First-principles data

GGA-PBEsol predicts that the band of the O-H stretch of OH bonded to three In (3 modes per cell) on hydroxyl-bearing (111) face of In₂O₃ (bixbyite structure) with 3.4 OH per nm² in bridging sites (cell covering 1.8 square nanometres) (remark: not checked against measurements) has an IR intensity per cell with the field normal to the surface of 48 km/mol.

transition-state theory on r2SCAN+rVV10 predicts that tetrakis(dimethylamido)hafnium adsorbed on a full inhibitor layer of ethanol (bound by EtOH → C2H5O* + ½ H2; 4.7 per nm²), less one molecule per cell, on clean Cu(111) surface (1.48 nm² slab cell, gas phase at 10 Pa) (remark: not checked against measurements; the inhibitors move aside, over an unknown barrier; with estimated vibrations) has a log10 of the equilibrium site occupancy (fraction of sites) by the intact molecule at 250 °C, neglecting reactions of -9.8.

r²SCAN predicts that an In atom (bonded to 5 O; 3.98 Å from the defect) (the lower in coupling of 2 such) at an O vacancy (charge 0; the missing O was bonded to 2 In and 1 Ga; nearest metals In at 1.6 Å, In at 1.8 Å, Ga at 2.8 Å, In at 3.2 Å and In at 3.9 Å) in amorphous oxide with a metal composition of In:Ga:Zn = 4:1:1 (remark: such values missed their lab check, which had only other elements; a learned potential made the glass; includes a lasting rearrangement of the glass; the sign means little, as η is near 1) has a ¹¹⁵In quadrupolar coupling constant C_Q of -310 MHz and a quadrupole asymmetry parameter η of 0.97.

ωB97M-V//ωB97X-D3(BJ) predicts that the electron-induced breakup of a free B(PH₃) molecule into atomic boron, the PH₃⁺ cation and 2 outgoing electrons (remark: not checked against measurements; a ground state's spin is unsure) has a 0 K thermochemical threshold energy of 10.23 eV.

RPBE on rescaled rev-vdW-DF2 geometries gives substitutional Pt on one Si site 2.5 Å below the Si-terminated (112) surface of tetragonal MoSi₂ (remark: the same calculation in rev-vdW-DF2 missed its lab check on pure metals) a substitutional formation energy E_form (Pt supplied by solid platinum, Si removed to solid silicon) of 1.57 eV and a seg. energy (ref. like site at depth 4.4 Å, negative favors this site) of -0.54 eV.

PBEsol on r2SCAN+rVV10 geometries gives a vacuum-separated ZrO₂ (111) slab containing 8 cation planes and constructed from the non-centrosymmetric orthorhombic structure (space group Pca2_1) (polar along c, each face carrying 4 × 2 F in place of 4 O per 46 Å²) (remark: not checked against measurements) a parent-crystal ΔE vs. bulk monoclinic (P21/c) of 52.3 meV per cation and a difference in vacuum energy level, positively poled face minus negatively poled face of -1.71 eV.

rev-vdW-DF2 gives the reaction Ru(CH2CHCH2)2(cod)(g) + 14 HCOOH(g) → Ru(s) + 28 CO(g) + 25 H2(g) (cod: 1,5-cyclooctadiene) (remark: this method missed its lab check, putting depositions too far uphill) a ΔE_rxn (electronic) of 34.90 eV, a reaction free energy ΔG(T = 200 °C, p_i = 1 bar for each gas) of 3.07 eV, a reaction free energy ΔG(T = 300 °C, p_i = 1 bar for each gas) of -2.23 eV and a reaction free energy ΔG(T = 400 °C, p_i = 1 bar for each gas) of -7.57 eV.

r2SCAN ΔSCF on r2SCAN+rVV10 geometries predicts that an N atom (bonded to 3 C; one of 2 alike) of intact adsorbed 1,3-dimethylimidazol-2-ylidene on pristine TiN(100) (coverage 0.86 × 10¹⁴ cm⁻²) (remark: its lab check passed, but had no case like this; the hole is probably overscreened in this small cell) has a N 1s core-level binding energy (CLBE, Fermi-level reference, aligned to one measured peak) of 401.68 eV, a N 1s CLS relative to the substrate component of 4.46 eV and a final-state term of ΔE_B(N 1s) relative to the substrate peak of 0.97 eV.

r2SCAN+rVV10//rev-vdW-DF2 gives Sc(N(CH3)2)3 adsorbed on Sc/Si-terminated ScSi(010) (axes c < a < b) (remark: the same calculation in rev-vdW-DF2 missed its lab check; the program warned about an electronic state) a binding energy to the surface (negative if bound) of -4.07 eV and a ΔE_form (ref. Sc(s), CH₄(g), NH₃(g), H₂(g)) of 1.44 eV.

rev-vdW-DF2 gives dissociation of adsorbed CH₃N into adsorbed CH₂N and an adsorbed H atom on Si-terminated MnP-type RhSi(011) (axes b < a < c) (remark: not checked against measurements) a ΔE of reaction with adsorbates at infinite separation of -0.09 eV.

HSE gives a Cl-on-O substitution in rock-salt MgO (q = +1) a shortest Cl–Mg distance around Cl (×6) of 2.29 Å and a force constant k of the Cl–Mg stretch (6 nearest Mg atoms) of 6.0 eV/Å².

r2SCAN on HSE06 geometries gives the vacancy-B pair (V_Ga–B_Ga) in wurtzite GaN (charge -2, spin 1/2, about C1 symmetry, nucleus: Ga with 4 N at 1.92 to 2.00 Å, 3.26 Å from the atom with the most spin) a ⁶⁹Ga quadrupole coupling constant of -7.26 MHz and an integrated spin magnetization in the atom's Voronoi volume of -0.002 electrons.

RPBE//r2SCAN+rVV10 gives the reaction Zr(THF)* + THF(g) → Zr(THF)2* at a top Zr atom (originally bonded to 6 F) on β-ZrF4(100) (1.54 nm² cell) (remark: not checked against measurements) a reaction energy of ligand uptake of 0.41 eV.

r²SCAN gives the C–vacancy pair (V_Si–C_Si) in Si-I (spin magnetic moments of 1 and 0 μB in charge states -1 and -2, respectively) (remark: the spin is unsure; one charge would lose its carrier to a band; such energies were too low in their lab check) a vertical photoionisation energy for electron release from charge state -2 of 0.18 eV and an E_em for hole capture at q = -2 (vertical, if radiative) of 0.59 eV.

rev-vdW-DF2//r2SCAN+rVV10 gives the reaction O-H* + HfCl4 → O-HfCl3* + HCl at a full inhibitor layer of acetic acid (bound by AcOH + OH* → C2H3O2* + H2O; 3.4 per nm²), less one molecule per cell, on amorphous WO₃ with an OH density of 4.1 nm⁻², as a model of native W oxide (cell footprint 1.46 nm²) (remark: not checked against measurements; a structure isn't fully relaxed; one patch of a glass that a learned potential made) a reaction barrier from the adsorbed state of 0.90 eV.

LC-ωPBE-D3(BJ)/SMD//B3LYP-D4 gives aq. H₂O₂ oxidation of GeH₂(OH)-TeGeH₃ (Ge-Te bond, GeTe cluster model) (explicit solvation by 3 extra waters, 1 molar etchant, oxidation in more than one elementary step) (remark: this method missed its lab check) a ΔG(TS4) vs. separated reactants (2 H transfers, 25 °C) of -129.5 kJ mol⁻¹, a Gibbs energy of the fourth intermediate relative to the separated reactants (with the bond whole after the oxidant has split, 25 °C) of -144.9 kJ/mol, a Gibbs energy of the fifth transition state relative to the separated reactants (Ge-O forms, Ge-Te breaks and Te-O breaks, 25 °C) of -115.5 kJ/mol and a relative Gibbs energy of the post-reaction complex (25 °C, separated reactants as zero) of -220.4 kJ mol⁻¹.